Al8CoNb2 in No. 123
functional: SCAN
formation energy per atom: -0.37 eV per atom

Ti4Ir in I4/m
functional: TM
cell volume per atom: 15.8 Å^3/atom

ordered Si0.5Ge0.5 in No. 187, biaxial ε_∥ = +0.5%, (0001) plane
functional: OFR2
E_strain: 0.187 meV atom⁻¹
avg. in-plane stress (+ = tension): 1.080 GPa

ordered RuSi0.5Ge1.5 in No. 156
functional: r2SCAN meta-GGA
formation energy per atom: 0.17 eV per atom

ZnAlCu2Mg8 in No. 89, under uniaxial strain of +1% in the [001] direction
functional: r2SCAN meta-GGA
average transverse strain: -0.214 %

ordered In0.6Ga0.4As in No. 160, (0001) plane strained biaxially by +3%, remaining dimensions unchanged
functional: SevenNet-l3i5 (machine-learned potential)
lowest zone-center optical phonon frequency (negative if imaginary): 35.38 cm-1

Al2ZnCu4Zr in No. 123
functional: MACE-MPA-0 (machine-learned potential)
remark: without LO-TO splitting
ω_max(Γ): 278 cm-1

ScAl5N6 in P-4m2
functional: GW (G₀W₀@r²SCAN)
calculated lowest direct band-gap energy E_dir: 4.256 eV

A15 AlMo3
functional: HSE06 hybrid DFT
formation energy per atom: -0.25 eV per atom

ordered Cs0.5K0.5H2N in No. 6
functional: HSE06 hybrid DFT
calculated lowest direct band-gap energy E_dir: 3.242 eV

GaNiV4C2 in No. 187
functional: r²SCAN+rVV10
formation energy per atom: -0.50 eV per atom

WF3 in C2/m
functional: HSE06 hybrid DFT
calculated E_g: 1.06 eV

α-O
functional: HSE06+D3
lowest zone-center optical phonon frequency (negative if imaginary): 21.35 cm-1

InB3Sb2As2 in No. 38, (001) plane strained biaxially by -4.5%, remaining dimensions unchanged
functional: DFT (PBEsol)
calculated E_g: 0.00 eV

Rh3Sc in No. 194
functional: DFT (PBEsol)
remark: without LO-TO splitting
ω_max(Γ): 247 cm-1

RuPtZnAl in F-43m
functional: MACE-MPA-0 (machine-learned potential)
remark: without LO-TO splitting
ω_max(Γ): 284 cm-1